First-principles data

Task: estimate the rev-vdW-DF2 result for the reaction 1/2 [RhCl(PF3)2]2(g) + 1/3 AlH3(N(CH3)3)(g) → Rh(s) + 1/3 AlCl3(g) + 1/3 N(CH3)3(g) + 2 PF3(g) + 1/2 H2(g) (remark: this method missed its lab check, putting depositions too far uphill).
Answer: electronic energy change of the reaction, ΔE 0.06 eV, Gibbs reaction energy at 200 °C, all gases at 1 bar each -1.82 eV, Gibbs reaction energy at 300 °C, all gases at 1 bar each -2.17 eV and Gibbs reaction energy at 400 °C, all gases at 1 bar each -2.51 eV

Q: What does r2SCAN+rVV10//rev-vdW-DF2 give for the reaction Pt(CH3)2(cod)(g) + 2 SiH3Cl(g) → PtSi(s) + SiCl2(g) + 4 C2H2(g) + 5 H2(g) + 2 CH3(g) (cod: 1,5-cyclooctadiene) (remark: this method missed its lab check, putting depositions too far uphill)?
A: The electronic energy change of the reaction, ΔE is 13.41 eV, the Gibbs reaction energy at 200 °C, all gases at 1 bar each is 5.79 eV, the Gibbs reaction energy at 300 °C, all gases at 1 bar each is 4.45 eV and the Gibbs reaction energy at 400 °C, all gases at 1 bar each is 3.10 eV.

Task: estimate the RPBE//rev-vdW-DF2 result for the reaction WCl5(g) → W(s) + 5/2 Cl2(g) (remark: this method missed its lab check, putting depositions too far uphill).
Answer: electronic energy change of the reaction, ΔE 5.06 eV, Gibbs reaction energy at 200 °C, all gases at 1 bar each 4.17 eV, Gibbs reaction energy at 300 °C, all gases at 1 bar each 4.01 eV and Gibbs reaction energy at 400 °C, all gases at 1 bar each 3.84 eV

Task: estimate the RPBE//rev-vdW-DF2 result for the reaction MoH2Cp2(g) + 10 H2O(g) → Mo(s) + 10 CO(g) + 16 H2(g) (remark: this method missed its lab check, putting depositions too far uphill).
Answer: electronic energy change of the reaction, ΔE 14.07 eV, Gibbs reaction energy at 200 °C, all gases at 1 bar each 1.32 eV, Gibbs reaction energy at 300 °C, all gases at 1 bar each -0.66 eV and Gibbs reaction energy at 400 °C, all gases at 1 bar each -2.67 eV

Task: estimate the rev-vdW-DF2 result for the reaction Ru(chd)(CO)3(g) + 3 [AlH(CH3)2]2(g) → RuAl6(s) + chd(g) + 3 CO(g) + 6 CH3(g) + 6 CH4(g) (chd: 1,3-cyclohexadiene) (remark: this method missed its lab check, putting depositions too far uphill).
Answer: electronic energy change of the reaction, ΔE 9.23 eV, Gibbs reaction energy at 200 °C, all gases at 1 bar each 1.55 eV, Gibbs reaction energy at 300 °C, all gases at 1 bar each 0.04 eV and Gibbs reaction energy at 400 °C, all gases at 1 bar each -1.43 eV

Task: estimate the r2SCAN+rVV10//rev-vdW-DF2 result for the reaction Ru(tmm)(CO)3(g) + SiH3CH3(g) → RuSi(s) + 5/3 CH3CCH(g) + 3 CO(g) + 8/3 H2(g) (tmm: trimethylenemethane) (remark: this method missed its lab check, putting depositions too far uphill).
Answer: electronic energy change of the reaction, ΔE 4.76 eV, Gibbs reaction energy at 200 °C, all gases at 1 bar each 0.67 eV, Gibbs reaction energy at 300 °C, all gases at 1 bar each -0.07 eV and Gibbs reaction energy at 400 °C, all gases at 1 bar each -0.81 eV

Q: What does rev-vdW-DF2 give for the reaction Ir(MeCp)(cod)(g) + 28 HCOOH(g) → Ir(s) + 42 CO(g) + 47/2 H2(g) + 14 H2O(g) (cod: 1,5-cyclooctadiene) (remark: this method missed its lab check, putting depositions too far uphill)?
A: The electronic energy change of the reaction, ΔE is 45.69 eV, the Gibbs reaction energy at 200 °C, all gases at 1 bar each is 4.10 eV, the Gibbs reaction energy at 300 °C, all gases at 1 bar each is -3.07 eV and the Gibbs reaction energy at 400 °C, all gases at 1 bar each is -10.27 eV.

Q: What does rev-vdW-DF2 give for the reaction Ru(CH2CHCHCH2)(PhEt)(g) + 24 O3(g) → Ru(s) + 12 CO2(g) + 8 H2(g) + 24 O2(g) (PhEt: ethylbenzene) (remark: this method missed its lab check, putting depositions too far uphill)?
A: The electronic energy change of the reaction, ΔE is -78.99 eV, the Gibbs reaction energy at 200 °C, all gases at 1 bar each is -92.27 eV, the Gibbs reaction energy at 300 °C, all gases at 1 bar each is -94.83 eV and the Gibbs reaction energy at 400 °C, all gases at 1 bar each is -97.36 eV.

Task: estimate the optB88-vdW//rev-vdW-DF2 result for the reaction RuCp2(g) + 1/2 [Al(N(CH3)2)3]2(g) → RuAl(s) + 2 CpH(g) + 3 CH3NCH2(g) + 1/2 H2(g) (remark: this method missed its lab check, putting depositions too far uphill).
Answer: electronic energy change of the reaction, ΔE 4.21 eV, Gibbs reaction energy at 200 °C, all gases at 1 bar each 0.48 eV, Gibbs reaction energy at 300 °C, all gases at 1 bar each -0.20 eV and Gibbs reaction energy at 400 °C, all gases at 1 bar each -0.88 eV

Q: What does rev-vdW-DF2 give for the reaction 2 Ru(Me-amd)2(CO)2(g) + 9 SiH2Cl2(g) → Ru2Si3(s) + 6 SiHCl3(g) + 4 CH3NCCH2(g) + 4 HCN(g) + 4 CO(g) + 12 H2(g) (Me-amd: N,N'-dimethylacetamidinate) (remark: this method missed its lab check, putting depositions too far uphill)?
A: The electronic energy change of the reaction, ΔE is 14.18 eV, the Gibbs reaction energy at 200 °C, all gases at 1 bar each is -0.32 eV, the Gibbs reaction energy at 300 °C, all gases at 1 bar each is -2.83 eV and the Gibbs reaction energy at 400 °C, all gases at 1 bar each is -5.37 eV.

Task: estimate the RPBE//rev-vdW-DF2 result for the reaction Ti(N(CH3)2)4(g) + 3/2 [AlCl3]2(g) + 5/2 H2(g) → Al3Ti(s) + 4 CH3NCH2(g) + 9 HCl(g) (remark: this method missed its lab check, putting depositions too far uphill).
Answer: electronic energy change of the reaction, ΔE 14.03 eV, Gibbs reaction energy at 200 °C, all gases at 1 bar each 7.83 eV, Gibbs reaction energy at 300 °C, all gases at 1 bar each 6.69 eV and Gibbs reaction energy at 400 °C, all gases at 1 bar each 5.55 eV

Task: estimate the r2SCAN+rVV10//rev-vdW-DF2 result for the reaction Ni(iPr-amd)2(g) + 2 SiH3CH3(g) → NiSi2(s) + 2 CH3CH(CH3)NCCH2(g) + 2 CH3CN(g) + 2 C2H2(g) + 9 H2(g) (iPr-amd: N,N'-diisopropylacetamidinate) (remark: this method missed its lab check, putting depositions too far uphill).
Answer: electronic energy change of the reaction, ΔE 12.48 eV, Gibbs reaction energy at 200 °C, all gases at 1 bar each 2.60 eV, Gibbs reaction energy at 300 °C, all gases at 1 bar each 0.92 eV and Gibbs reaction energy at 400 °C, all gases at 1 bar each -0.78 eV

Q: What does r2SCAN+rVV10//rev-vdW-DF2 give for the reaction 8/7 MoSi2(s) + MoBr4(g) → 3/7 Mo5Si3(s) + SiBr4(g) (remark: this method missed its lab check, putting depositions too far uphill)?
A: The electronic energy change of the reaction, ΔE is -1.45 eV, the Gibbs reaction energy at 200 °C, all gases at 1 bar each is -1.31 eV, the Gibbs reaction energy at 300 °C, all gases at 1 bar each is -1.28 eV and the Gibbs reaction energy at 400 °C, all gases at 1 bar each is -1.25 eV.

Q: What does rev-vdW-DF2 give for the reaction Sc(N(CH3)2)3(g) + 3 Al(CH3)3(g) → Al3Sc(s) + 3 CH3NCH2(g) + 3 C2H6(g) + 3 CH4(g) (remark: this method missed its lab check, putting depositions too far uphill)?
A: The electronic energy change of the reaction, ΔE is -1.26 eV, the Gibbs reaction energy at 200 °C, all gases at 1 bar each is -3.42 eV, the Gibbs reaction energy at 300 °C, all gases at 1 bar each is -3.87 eV and the Gibbs reaction energy at 400 °C, all gases at 1 bar each is -4.31 eV.

Task: estimate the RPBE//rev-vdW-DF2 result for the reaction Ru(CO)5(g) → Ru(s) + 5/2 C(s) + 5/2 CO2(g) (remark: this method missed its lab check, putting depositions too far uphill).
Answer: electronic energy change of the reaction, ΔE -2.17 eV, Gibbs reaction energy at 200 °C, all gases at 1 bar each -2.57 eV, Gibbs reaction energy at 300 °C, all gases at 1 bar each -2.67 eV and Gibbs reaction energy at 400 °C, all gases at 1 bar each -2.75 eV

Task: estimate the r2SCAN+rVV10//rev-vdW-DF2 result for the reaction Ir(CH2CHCH2)3(g) + AlH3(N(CH3)3)(g) → IrAl(s) + 11/2 C2H4(g) + HCN(g) + 2 H2(g) (remark: this method missed its lab check, putting depositions too far uphill).
Answer: electronic energy change of the reaction, ΔE 1.18 eV, Gibbs reaction energy at 200 °C, all gases at 1 bar each -4.06 eV, Gibbs reaction energy at 300 °C, all gases at 1 bar each -5.03 eV and Gibbs reaction energy at 400 °C, all gases at 1 bar each -6.01 eV

Task: estimate the r2SCAN+rVV10//rev-vdW-DF2 result for the reaction Co(CO)3(NO)(g) + 4 SiH2I2(g) → CoSi2(s) + 2 SiI4(g) + 3 CO(g) + 4 H2(g) + NO(g) (remark: this method missed its lab check, putting depositions too far uphill).
Answer: electronic energy change of the reaction, ΔE 2.10 eV, Gibbs reaction energy at 200 °C, all gases at 1 bar each -0.79 eV, Gibbs reaction energy at 300 °C, all gases at 1 bar each -1.32 eV and Gibbs reaction energy at 400 °C, all gases at 1 bar each -1.86 eV

Task: estimate the r2SCAN+rVV10//rev-vdW-DF2 result for the reaction 5 TiSi(s) + Si2Cl6(g) → 7/2 TiSi2(s) + 3/2 TiCl4(g) (remark: this method missed its lab check, putting depositions too far uphill).
Answer: electronic energy change of the reaction, ΔE -0.62 eV, Gibbs reaction energy at 200 °C, all gases at 1 bar each -1.13 eV, Gibbs reaction energy at 300 °C, all gases at 1 bar each -1.23 eV and Gibbs reaction energy at 400 °C, all gases at 1 bar each -1.32 eV

Task: estimate the rev-vdW-DF2 result for the reaction Cu(P(CH3)3)Cp(g) + 3 AlH3(N(CH3)3)(g) → CuAl2(s) + AlCp(g) + 3 N(CH3)3(g) + P(CH3)3(g) + 9/2 H2(g) (remark: this method missed its lab check, putting depositions too far uphill).
Answer: electronic energy change of the reaction, ΔE -0.07 eV, Gibbs reaction energy at 200 °C, all gases at 1 bar each -3.48 eV, Gibbs reaction energy at 300 °C, all gases at 1 bar each -4.13 eV and Gibbs reaction energy at 400 °C, all gases at 1 bar each -4.79 eV

Q: What does r2SCAN+rVV10//rev-vdW-DF2 give for the reaction TiBr4(g) + 3/2 NH3(g) → TiN(s) + 1/4 NHNH(g) + 4 HBr(g) (remark: this method missed its lab check, putting depositions too far uphill)?
A: The electronic energy change of the reaction, ΔE is 2.99 eV, the Gibbs reaction energy at 200 °C, all gases at 1 bar each is 1.58 eV, the Gibbs reaction energy at 300 °C, all gases at 1 bar each is 1.38 eV and the Gibbs reaction energy at 400 °C, all gases at 1 bar each is 1.19 eV.

Q: What does optB88-vdW//rev-vdW-DF2 give for the reaction 3 Mo(C6H6)2(g) + SiH3N(CH3)2(g) → Mo3Si(s) + 6 C6H6(g) + CH3NCH2(g) + 2 H2(g) (remark: this method missed its lab check, putting depositions too far uphill)?
A: The electronic energy change of the reaction, ΔE is -4.51 eV, the Gibbs reaction energy at 200 °C, all gases at 1 bar each is -8.18 eV, the Gibbs reaction energy at 300 °C, all gases at 1 bar each is -8.89 eV and the Gibbs reaction energy at 400 °C, all gases at 1 bar each is -9.61 eV.

Task: estimate the rev-vdW-DF2 result for the reaction TiCpCl3(g) + 7/4 Si2H6(g) → TiSi2(s) + 3/2 SiCl2(g) + 5/2 C2H4(g) + 11/4 H2(g) (remark: this method missed its lab check, putting depositions too far uphill).
Answer: electronic energy change of the reaction, ΔE 2.17 eV, Gibbs reaction energy at 200 °C, all gases at 1 bar each -0.25 eV, Gibbs reaction energy at 300 °C, all gases at 1 bar each -0.77 eV and Gibbs reaction energy at 400 °C, all gases at 1 bar each -1.27 eV

Task: estimate the optB88-vdW//rev-vdW-DF2 result for the reaction 2 MoOCl4(g) + 7/6 Si3H8(g) → MoSi2(s) + MoO2Cl2(g) + 3/2 SiCl4(g) + 14/3 H2(g) (remark: this method missed its lab check, putting depositions too far uphill).
Answer: electronic energy change of the reaction, ΔE -5.02 eV, Gibbs reaction energy at 200 °C, all gases at 1 bar each -6.99 eV, Gibbs reaction energy at 300 °C, all gases at 1 bar each -7.36 eV and Gibbs reaction energy at 400 °C, all gases at 1 bar each -7.72 eV

Q: What does RPBE//rev-vdW-DF2 give for the reaction 3 Ni(CH2CHCH2)Cp(g) + 1/2 [AlCl3]2(g) + 9/10 H2(g) → Ni3Al(s) + 24/5 CpH(g) + 3 HCl(g) (remark: this method missed its lab check, putting depositions too far uphill)?
A: The electronic energy change of the reaction, ΔE is 0.98 eV, the Gibbs reaction energy at 200 °C, all gases at 1 bar each is -1.47 eV, the Gibbs reaction energy at 300 °C, all gases at 1 bar each is -1.94 eV and the Gibbs reaction energy at 400 °C, all gases at 1 bar each is -2.40 eV.